First-principles data

potassium hexafluorohafnate (space group C2/c) by r2SCAN → volume 14.2 Å³ per atom
Sr₂Ca₉O₁₁ (space group P1̄) by GW (G₀W₀@r²SCAN) → calculated band gap 6.29 eV
TaC gate on 2.1 nm HfO₂ with a 0.5 nm SiO₂ interfacial layer and 2 N in the oxygen plane by our DFT code (LDA) → threshold voltage 0.167 V, log10 of the gate leakage -3.46 A/cm², channel charge 9.39 10¹²/cm², effective work function 4.37 eV, work of separation 6.18 J/m²
Sc₄C₂PI (space group P6̄m2) by r²SCAN+rVV10 → net moment 0.00 μB per atom
3C polytype of SiC containing 10^16.2 Al dopant atoms/cm³ after 1400 °C growth in a 10^−4 bar hydrogen ambient with anion share 0.9 followed by annealing at 1250 °C by VASP (PBEsol) (remark: hydrogen from H2 or its compound with the anion, whichever gives it the lower chemical potential) → log10 of the holes per cm³ 16.20, acceptor level 0.0839 eV, log10 of the solubility per cm³ 19.73, supersaturation -1.28 eV
defect chalcopyrite zinc thiogallate (space group I4̄) by DD-RSH-CAM with spin-orbit coupling → calculated band gap 4.22 eV
H₃CO–Si(O)(O)–Si–OH surface dimer by r²SCAN ΔSCF with a full core hole → O 1s shift 0.26 eV, Si 2p shift of the left atom 2.49 eV, Si 2p shift of the right atom 0.97 eV
Nb₂FeNiSi₂ (space group I4̄2d), interstitial He by r2SCAN → binding energy of one added He atom -2.09 eV, volume that one added He atom takes up 3.6 Å³, change of the cell's net moment with one He atom added 0.00 μB
Al Σ5(310) with Ca and H by PBE → boundary energy -0.780 J/m², segregation energy -0.999 eV per solute, segregation energy of the least bound solute -0.488 eV, boundary expansion 1.39 Å
RbAcTiO₄ (space group P2₁2₁2₁) by DD-r²SCANH with spin-orbit coupling → calculated band gap 7.24 eV
GaAs:Zn ([Zn] = 10^16.9 cm⁻³, growth temperature 1000 °C, anion share 0.6) by VASP (PBEsol) → log10 of the holes per cm³ 16.97, log10 of the compensating charge per cm³ 15.18, log10 of the solubility per cm³ 20.89, supersaturation -1.65 eV
NiSbAs (space group Pca2₁) by r2SCAN → net moment 0.00 μB per atom
K2Li3YO4 (space group P-1) by the learned potential PET-MAD, at its own relaxed structure and not DFT's → volume in a learned potential, at its own relaxed structure 13.47 Å³ per atom, formation energy in a learned potential, at its own relaxed structures -2.242 eV per atom, energy above rivals in a learned potential, at its own relaxed structures 45 meV per atom
thallium hexafluoroantimonate (space group R3̄) by HSE06 → calculated least direct gap 5.68 eV
CaCu₂ (space group Imma) by r2SCAN → net moment 0.00 μB per atom
LaCd3P3 (space group Pnma) by r2SCAN → density 5.83 g/cm³, energy above competing phases 58 meV/atom, cohesive energy 3.09 eV/atom